Simulation summary

* amorphous InGaZnO_x (In/Ga/Zn molar ratio 1/3/2), O atom (neighbours Ga at 1.88 Å (which has 5 O), Zn at 1.91 Å (4 O), Ga at 2.00 Å (5 O), In at 2.19 Å (6 O)), sample 3, generated by quenching, no defect introduced, smeared by 1 eV, energy axis anchored to the peak position measured for ZnO: LAK with a full core hole on r2SCAN geometries (remark: not checked against measurements; a learned potential made the glass) O K-edge absorption cross section at the 1st of 2 peaks 1.17 Mb, O K-edge absorption cross section at the 2nd of 2 peaks 0.80 Mb
* amorphous indium-gallium oxide (3:1 In:Ga), O atom (neighbours In at 2.06 Å (which has 5 O), In at 2.07 Å (6 O), In at 2.10 Å (6 O)), sample 4, generated by quenching, no defect introduced, smeared by 1 eV, energy axis anchored to the peak position measured for ZnO: LAK with a full core hole on r2SCAN geometries (remark: not checked against measurements; a learned potential made the glass) O K-edge absorption cross section at the 1st of 2 peaks 1.00 Mb, O K-edge absorption cross section at the 2nd of 2 peaks 0.90 Mb
* amorphous indium-zinc oxide (1:1 In:Zn), O atom (neighbours In at 2.06 Å (which has 5 O), In at 2.14 Å (5 O), In at 2.19 Å (6 O); 3.16 Å from the defect) at an O vacancy (charge 0; the missing O was bonded to 3 In and 1 Zn; nearest metals In at 2.0 Å, In at 2.4 Å, Zn at 2.6 Å, In at 2.8 Å and Zn at 3.4 Å), broadening = 1 eV, energy calibrated to expt. ZnO peak: r2SCAN with half a core hole (remark: not checked against measurements; a learned potential made the glass) O K-edge absorption cross section at the 1st of 2 peaks 1.00 Mb, O K-edge absorption cross section at the 2nd of 2 peaks 0.94 Mb
* amorphous InGaZnO_x (In/Ga/Zn molar ratio 3/1/2), O atom (neighbours Ga at 1.85 Å (which has 4 O), Zn at 1.94 Å (4 O), In at 2.06 Å (5 O)), sample 3, generated by quenching, no defect introduced, smeared by 1 eV, energy axis anchored to the peak position measured for ZnO: r2SCAN with half a core hole (remark: not checked against measurements; a learned potential made the glass) O K-edge absorption cross section at the 1st of 4 peaks 0.89 Mb, O K-edge absorption cross section at the 2nd of 4 peaks 1.27 Mb, σ_peak (O K-edge XAS, peak 3 of 4) 0.50 Mb, O K-edge NEXAFS peak height (absolute cross section, 4th of 4 peaks) 0.49 Mb
* amorphous InGaZnO4, O atom (neighbours Zn at 1.92 Å (which has 4 O), In at 2.08 Å (5 O), In at 2.08 Å (5 O); 3.91 Å from the defect) at an O vacancy (charge 0; the missing O was bonded to 2 In and 2 Zn; nearest metals In at 1.4 Å, Zn at 1.8 Å, In at 2.4 Å, Zn at 2.8 Å and In at 3.8 Å), 1 eV broadening, energy scale calibrated to ZnO's measured peak: r2SCAN with half a core hole (remark: not checked against measurements; a learned potential made the glass) O K-edge absorption cross section at the 1st of 5 peaks 1.00 Mb, O K-edge absorption cross section at the 2nd of 5 peaks 0.84 Mb, σ_peak (O K-edge XAS, peak 3 of 5) 0.84 Mb, O K-edge NEXAFS peak height (absolute cross section, 4th of 5 peaks) 0.84 Mb, O K-edge NEXAFS peak height (absolute cross section, 5th of 5 peaks) 0.44 Mb
* amorphous InGaZnO_x (In/Ga/Zn molar ratio 2/2/1), O atom (neighbours Ga at 1.84 Å (which has 4 O), In at 2.20 Å (6 O), In at 2.32 Å (6 O), In at 2.40 Å (5 O)), sample 3, generated by quenching, no defect introduced, smeared by 1 eV, energy axis anchored to the peak position measured for ZnO: r2SCAN with half a core hole (remark: not checked against measurements; a learned potential made the glass) O K-edge absorption cross section at the 1st of 3 peaks 1.11 Mb, O K-edge absorption cross section at the 2nd of 3 peaks 1.32 Mb, σ_peak (O K-edge XAS, peak 3 of 3) 0.38 Mb
* amorphous InGaZnO_x (In/Ga/Zn molar ratio 2/1/1), O atom (neighbours Zn at 1.97 Å (which has 4 O), In at 2.06 Å (5 O), In at 2.12 Å (5 O)), sample 1, generated by quenching, no defect introduced, smeared by 1 eV, energy axis anchored to the peak position measured for ZnO: r2SCAN with half a core hole (remark: not checked against measurements; a learned potential made the glass) O K-edge absorption cross section at the 1st of 4 peaks 0.93 Mb, O K-edge absorption cross section at the 2nd of 4 peaks 0.84 Mb, σ_peak (O K-edge XAS, peak 3 of 4) 0.90 Mb, O K-edge NEXAFS peak height (absolute cross section, 4th of 4 peaks) 0.42 Mb
* amorphous In-Ga-Zn oxide (In:Ga:Zn = 1:1:2), O atom (of a hydroxyl; neighbours Ga at 1.94 Å (which has 4 O), Zn at 2.05 Å (4 O), Zn at 2.21 Å (5 O); H at 0.998 Å; 1.0 Å from the defect) at interstitial H (charge +1; as a hydroxyl; nearest metals Ga at 2.4 Å, Zn at 2.5 Å, Zn at 2.6 Å, Zn at 2.8 Å and Ga at 2.9 Å), 1 eV broadening, energy scale calibrated to ZnO's measured peak: r2SCAN with a full core hole (remark: not checked against measurements; a learned potential made the glass) O K-edge absorption cross section at the 1st of 2 peaks 1.47 Mb, O K-edge absorption cross section at the 2nd of 2 peaks 0.30 Mb
* amorphous InGaZnO_x (In/Ga/Zn molar ratio 10/1/1), O atom (neighbours In at 2.07 Å (which has 5 O), In at 2.15 Å (6 O), In at 2.19 Å (6 O)), sample 2, generated by quenching, no defect introduced, smeared by 1 eV, energy axis anchored to the peak position measured for ZnO: r2SCAN with half a core hole (remark: not checked against measurements; a learned potential made the glass) O K-edge absorption cross section at the 1st of 3 peaks 0.99 Mb, O K-edge absorption cross section at the 2nd of 3 peaks 0.96 Mb, σ_peak (O K-edge XAS, peak 3 of 3) 0.86 Mb
* amorphous InGaZnO_x (In/Ga/Zn molar ratio 2/1/2), O atom (neighbours Zn at 2.00 Å (which has 4 O), In at 2.13 Å (6 O), In at 2.13 Å (6 O), In at 2.61 Å (6 O)), sample 3, generated by quenching, no defect introduced, smeared by 1 eV, energy axis anchored to the peak position measured for ZnO: LAK with a full core hole on r2SCAN geometries (remark: not checked against measurements; a learned potential made the glass) O K-edge absorption cross section at the 1st of 3 peaks 1.15 Mb, O K-edge absorption cross section at the 2nd of 3 peaks 0.77 Mb, σ_peak (O K-edge XAS, peak 3 of 3) 0.67 Mb
* amorphous InGaZnO_x (In/Ga/Zn molar ratio 5/1/6), O atom (neighbours Zn at 1.93 Å (which has 4 O), In at 2.07 Å (5 O), In at 2.12 Å (5 O)), sample 4, generated by quenching, no defect introduced, smeared by 1 eV, energy axis anchored to the peak position measured for ZnO: LAK with a full core hole on r2SCAN geometries (remark: not checked against measurements; a learned potential made the glass) O K-edge absorption cross section at the 1st of 3 peaks 0.89 Mb, O K-edge absorption cross section at the 2nd of 3 peaks 0.75 Mb, σ_peak (O K-edge XAS, peak 3 of 3) 0.43 Mb
* amorphous indium-gallium oxide (1:1 In:Ga), O atom (of a hydroxyl; neighbours Ga at 1.86 Å (which has 4 O), In at 2.14 Å (5 O); H at 1.038 Å; 1.04 Å from the defect) at interstitial H (charge +1; as a hydroxyl; nearest metals Ga at 2.4 Å, In at 2.7 Å, Ga at 2.8 Å, In at 2.9 Å and In at 3.1 Å), broadening = 1 eV, energy calibrated to expt. ZnO peak: r2SCAN with half a core hole (remark: not checked against measurements; a learned potential made the glass; includes a lasting rearrangement of the glass) O K-edge absorption cross section at the 1st of 2 peaks 0.83 Mb, O K-edge absorption cross section at the 2nd of 2 peaks 1.50 Mb
* amorphous InGaZnO_x (In/Ga/Zn molar ratio 5/1/3), O atom (of a hydroxyl; neighbours In at 2.19 Å (which has 6 O), In at 2.21 Å (6 O), In at 2.44 Å (6 O); H at 0.966 Å; 0.97 Å from the defect) at interstitial H (charge +1; as a hydroxyl; nearest metals Zn at 2.3 Å, In at 2.6 Å, In at 2.7 Å, In at 2.7 Å and Zn at 3.0 Å), broadening = 1 eV, energy calibrated to expt. ZnO peak: LAK with a full core hole on r2SCAN geometries (remark: not checked against measurements; a learned potential made the glass) O K-edge absorption cross section at the 1st of 3 peaks 1.41 Mb, O K-edge absorption cross section at the 2nd of 3 peaks 0.72 Mb, σ_peak (O K-edge XAS, peak 3 of 3) 0.61 Mb
* amorphous InGaZnO_x (In/Ga/Zn molar ratio 3/1/1), O atom (of a hydroxyl; neighbours In at 2.28 Å (which has 6 O), In at 2.30 Å (6 O), In at 2.31 Å (6 O); H at 0.977 Å; 0.98 Å from the defect) at interstitial H (charge +1; as a hydroxyl; nearest metals In at 2.6 Å, Zn at 2.7 Å, In at 2.7 Å, Ga at 2.7 Å and In at 2.8 Å), broadening = 1 eV, energy calibrated to expt. ZnO peak: r2SCAN with half a core hole (remark: not checked against measurements; a learned potential made the glass) O K-edge absorption cross section at the 1st of 2 peaks 1.05 Mb, O K-edge absorption cross section at the 2nd of 2 peaks 1.08 Mb
* amorphous Ga2O3 (a-Ga2O3), O atom (neighbours Ga at 1.91 Å (which has 5 O), Ga at 1.94 Å (5 O), Ga at 1.96 Å (5 O)), sample 4, generated by quenching, no defect introduced, smeared by 1 eV, energy axis anchored to the peak position measured for ZnO: LAK with a full core hole on r2SCAN geometries (remark: not checked against measurements; a learned potential made the glass) O K-edge absorption cross section at the 1st of 3 peaks 1.29 Mb, O K-edge absorption cross section at the 2nd of 3 peaks 0.83 Mb, σ_peak (O K-edge XAS, peak 3 of 3) 0.64 Mb
* amorphous In2O3 (a-In2O3), O atom (neighbours In at 2.08 Å (which has 6 O), In at 2.13 Å (6 O), In at 2.27 Å (5 O), In at 2.29 Å (6 O)), sample 4, generated by quenching, no defect introduced, smeared by 1 eV, energy axis anchored to the peak position measured for ZnO: r2SCAN with half a core hole (remark: not checked against measurements; a learned potential made the glass) O K-edge absorption cross section at the 1st of 2 peaks 1.31 Mb, O K-edge absorption cross section at the 2nd of 2 peaks 1.12 Mb
* amorphous In-Ga-Zn oxide (In:Ga:Zn = 4:1:1), O atom (neighbours Ga at 1.82 Å (which has 4 O), In at 2.11 Å (6 O), In at 2.34 Å (6 O)), defect-free, quenched sample 3, 1 eV broadening, energy scale calibrated to ZnO's measured peak: r2SCAN with a full core hole (remark: not checked against measurements; a learned potential made the glass) O K-edge absorption cross section at the 1st of 3 peaks 0.83 Mb, O K-edge absorption cross section at the 2nd of 3 peaks 0.93 Mb, σ_peak (O K-edge XAS, peak 3 of 3) 0.36 Mb
* amorphous InGaZnO_x (In/Ga/Zn molar ratio 1/2/1), O atom (neighbours Ga at 1.88 Å (which has 4 O), Zn at 2.01 Å (4 O), In at 2.16 Å (5 O), In at 2.49 Å (7 O)), sample 2, generated by quenching, no defect introduced, smeared by 1 eV, energy axis anchored to the peak position measured for ZnO: r2SCAN with a full core hole (remark: not checked against measurements; a learned potential made the glass) O K-edge absorption cross section at the 1st of 2 peaks 1.29 Mb, O K-edge absorption cross section at the 2nd of 2 peaks 0.33 Mb
* amorphous InGaZnO_x (In/Ga/Zn molar ratio 4/2/3), O atom (neighbours Ga at 1.89 Å (which has 4 O), Zn at 1.98 Å (4 O), Zn at 2.01 Å (4 O), Zn at 2.03 Å (5 O)), sample 2, generated by quenching, no defect introduced, smeared by 1 eV, energy axis anchored to the peak position measured for ZnO: r2SCAN with half a core hole (remark: not checked against measurements; a learned potential made the glass) O K-edge absorption cross section at the 1st of 3 peaks 1.11 Mb, O K-edge absorption cross section at the 2nd of 3 peaks 0.95 Mb, σ_peak (O K-edge XAS, peak 3 of 3) 0.33 Mb
* amorphous indium-zinc oxide (1:3 In:Zn), O atom (neighbours Zn at 1.89 Å (which has 4 O), Zn at 2.02 Å (4 O), In at 2.10 Å (6 O), Zn at 2.14 Å (4 O)), sample 1, generated by quenching, no defect introduced, smeared by 1 eV, energy axis anchored to the peak position measured for ZnO: LAK with a full core hole on r2SCAN geometries (remark: not checked against measurements; a learned potential made the glass) O K-edge absorption cross section at the 1st of 3 peaks 1.25 Mb, O K-edge absorption cross section at the 2nd of 3 peaks 0.75 Mb, σ_peak (O K-edge XAS, peak 3 of 3) 0.48 Mb
* amorphous InGaZnO_x (In/Ga/Zn molar ratio 1/3/6), O atom (neighbours Zn at 1.85 Å (which has 3 O), Zn at 1.90 Å (4 O), Zn at 1.94 Å (4 O); 2.81 Å from the defect) at an O vacancy (charge 0; the missing O was bonded to 1 In, 1 Ga and 1 Zn; nearest metals Ga at 1.7 Å, In at 1.8 Å, Zn at 2.5 Å, Zn at 3.3 Å and Zn at 3.5 Å), broadening = 1 eV, energy calibrated to expt. ZnO peak: r2SCAN with half a core hole (remark: not checked against measurements; a learned potential made the glass) O K-edge absorption cross section at the 1st of 4 peaks 0.98 Mb, O K-edge absorption cross section at the 2nd of 4 peaks 1.02 Mb, σ_peak (O K-edge XAS, peak 3 of 4) 0.56 Mb, O K-edge NEXAFS peak height (absolute cross section, 4th of 4 peaks) 0.46 Mb